DFT results

Ba3Al2Ge4(010) in C2/m, No. 12, 8.7 Å film by GGA-PBEsol -> average nearest-neighbor distance ⟨dNN⟩ 2.785 Å, film thickness measured between the outermost atomic centers 6.952 Å, shortest interatomic distance 2.502 Å
Al3AsSb2(100) in I-4m2, No. 119, 6.4 Å film by TASK -> E_vac − E_CBM 4.67 eV
δ-tungsten mononitride by HISS -> average DOS within approximately ±0.4 eV of the Fermi level 0.416 states/eV per atom
LiGaO2 in I-42d, (110) surface, 6.3 Å film by HISS -> IP 8.01 eV
CsRbK2Lu4P4O2 in Amm2, No. 38 by HSE06 hybrid DFT -> theoretical VBM–CBM gap 0.95 eV
YAg8 in I4/mmm, (101) surface, 7.6 Å film by r2SCAN+SOC (remark: doubtful: it includes the strain energy of another functional's geometry) -> surface energy γ 0.99 J/m2
Mg3ZnO4 in P-43m, No. 215 by HSE06 hybrid DFT -> theoretical largest gap near EF 4.454 eV, theoretical HOMO-LUMO energy gap ΔEHL 4.454 eV
Pb3S2Se in C2/c, (010) surface, 12.7 Å film by DFT-LDA -> theoretical VBM–CBM gap 0.95 eV
Ag4TeSeS6 in P1, No. 1 by GGA-PBEsol -> formation energy referenced to the Cc phases of Ag2TeS3 and Ag2SeS3 2.766 meV per atom
SrNiH6 in R-3m, (11-20) surface, 4.7 Å film by PBEsol+DMFT -> largest long-lived d-shell local moment in the paramagnetic state 0.034 Bohr magnetons, maximum short-time (τ = 0) d-shell moment 0.988 Bohr magnetons
YLu2Au5 in Amm2, No. 38 by PET-OMAD-S (machine-learned potential) -> bulk modulus B0 102 GPa
MoSi7C8 in I-4m2, No. 119, neutral C antisite on the Si site (site 2 of 2), 32-atom cell, from the pure elements by r2SCAN meta-GGA -> energy of formation 4.61 eV
V5Mo(110) in C2/m, No. 12, 11.0 Å film by HISS -> theoretical VBM–CBM gap 0.00 eV
SnGeSeTe in Cc by HISS -> theoretical VBM–CBM gap 0.39 eV
Y3PSe2 in P-3m1 by r2SCAN+D3(BJ) -> average DOS within approximately ±0.2 eV of the Fermi level 0.374 states/eV per atom
eta-AuSn4 in Ccce, (100) surface, 13.1 Å film by r2SCAN meta-GGA -> surface energy γ 0.53 J/m2
HCdOF in Pmn21, (010) surface, 11.0 Å film by HSE12s -> E_vac − E_CBM 4.01 eV
La4YSn3 in I4/mcm, (101) surface, 13.9 Å film by vdW-DF -> theoretical VBM–CBM gap 0.00 eV
Ni6Cu3Sn2Sb(10-10) in P-3m1, No. 164, 10.8 Å film by HSE06 hybrid DFT -> theoretical VBM–CBM gap 0.00 eV
wurtsalt ZnZrN2(11-20), 6.5 Å film by DFT-LDA -> E_vac − E_CBM 2.66 eV
Hf4NiAl in P4/mcc by SOGGA (remark: doubtful: it includes the strain energy of another functional's geometry) -> ΔHf -0.28 eV atom⁻¹
Ba2Pd6SiAs in R-3m, No. 166 by GGA-PBEsol -> average DOS within approximately ±0.2 eV of the Fermi level 0.404 states/eV per atom, G_Hill 27.37 GPa, Young's modulus (Voigt–Reuss–Hill average) 75.25 GPa, elastic stiffness coefficient c11 152.4 GPa, elastic stiffness coefficient c12 77.83 GPa, elastic stiffness coefficient c13 76.64 GPa
Na2In2SiS6 in Cc, No. 9 by HISS -> theoretical largest gap near EF 4.014 eV, theoretical HOMO-LUMO energy gap ΔEHL 4.014 eV; vs measured: band gap = 3.27 eV (monoclinic)
Mg8Rh2Au in C2/m, No. 12 by MACE-MPA-0 (machine-learned potential) -> ΔHf -0.38 eV atom⁻¹